DFT results

Ge(100)-(2×1) surface with one OH and one H per dimer (all OH on the same side of the dimer row), etch step (*Ge)2(*GeH)Ge(OH) + HBr(g) → (*Ge)2GeBr(OH) + *GeH2 (HBr breaking the Ge-Ge dimer bond), at the Ge that loses its 2.51 Å bond, starting from O at 1.80 Å and Ge at 2.44, 2.45, 2.51 Å, 1.28 nm² surface cell by r²SCAN+rVV10 (remark: its k-points omit Γ, so the gap may be too wide) → energy of the highest occupied state of the initial slab, referenced to vacuum -5.08 eV, slab LUMO energy vs. vacuum before the reaction step -3.68 eV
fluorine-passivated Si(100)-2×1 surface with one fluorine atom on each dimer atom, etch step (*Si)2(*SiF)SiF → the surface without it + SiF2(g) (SiF2 leaving, with its neighbour's F; biaxially strained by +2%), 1.23 nm² surface cell by r²SCAN+rVV10 (remark: for the first to leave a perfect terrace; its k-points omit Γ, so the gap may be too wide) → slab HOMO energy vs. vacuum after reaction, with any gas-phase product removed -6.14 eV, lowest unoccupied eigenvalue of the reacted slab, referenced to the vacuum level, with no gas-phase products present -5.45 eV
SiO2(101) (α-cristobalite, 4.9 single silanols/nm²), reaction O-Al(iBu)2* + H2O → O-Al(iBu)(OH)* + isobutane (co-reactant's ligand exchange; following O-H* + Al(iBu)3 → O-Al(iBu)2* + isobutane; the grafted Al is bonded to one O and one OH of the surface), 1.63 nm² supercell by r²SCAN+rVV10 → slab HOMO energy vs. vacuum after reaction (any gas-phase product removed) -7.03 eV, vacuum-aligned lowest empty level of the slab after reaction and purge of any gaseous product -1.51 eV, μ_after − μ_before for the surface in this step (per cell, outward component, without any gaseous product) 0.21 e Å
amorphous Si3N4 with 4.3 NH2 and 4.3 NH per nm², reaction NH2* + H2S → SH* + NH3 (surface group's replacement), 1.16 nm² supercell by r²SCAN+rVV10 (remark: its edge-sharing tetrahedra may be unusually reactive; one patch of a glass that a learned potential made) → slab HOMO energy vs. vacuum after reaction (any gas-phase product removed) -4.92 eV, vacuum-aligned lowest empty level of the slab after reaction and purge of any gaseous product -1.07 eV, μ_after − μ_before for the surface in this step (per cell, outward component, without any gaseous product) -0.27 e Å
hydroxylated α-Al2O3(0001), with 15.3 bridging OH per nm², reaction O-H* + GeCl4 → O-GeCl3* + HCl (first ligand exchange), 1.37 nm² cell by r²SCAN+rVV10 → energy of the slab's highest occupied state with respect to vacuum prior to reaction -5.57 eV, energy of the slab's lowest unoccupied state relative to the vacuum level before reaction -0.60 eV, slab HOMO energy vs. vacuum after reaction (any gas-phase product removed) -6.11 eV, vacuum-aligned lowest empty level of the slab after reaction and purge of any gaseous product -2.79 eV
4H-SiC(0001):H (1 H per top Si), etch step (*C)3Si• + BCl3(g) → (*C)3SiCl + BCl2(g) (the dangling bond taking Cl from BCl3), 0.98 nm² surface cell by r²SCAN+rVV10 (remark: on the hexagonally stacked one of this polytype's two terraces) → slab HOMO energy vs. vacuum after reaction, with any gas-phase product removed -6.28 eV, lowest unoccupied eigenvalue of the reacted slab, referenced to the vacuum level, with no gas-phase products present -3.46 eV, outward dipole difference per cell, μ_final − μ_initial, between the surfaces after and before the step, with any gaseous product desorbed -0.08 e Å
monoclinic ZrO2(001) hydroxylated to 7.5 bridging OH/nm², reaction O-H* + InMe3 → O-InMe2* + CH4 (first ligand exchange), 1.07 nm² supercell by r²SCAN+rVV10 → slab HOMO energy vs. vacuum after reaction (any gas-phase product removed) -6.38 eV, vacuum-aligned lowest empty level of the slab after reaction and purge of any gaseous product -2.47 eV, μ_after − μ_before for the surface in this step (per cell, outward component, without any gaseous product) 0.15 e Å